Within r2SCAN meta-GGA, Ga substituting for Ge in Zr5GeSb3 (space group P63/mcm) (1 in 4) is found to have an energy of substitution of 0.11 eV.
The (0001) facet of hexagonal Pt3Sn (space group #194) (t_film = 4.6 Å) was studied in TASK, where its vacuum work function equals 4.86 eV.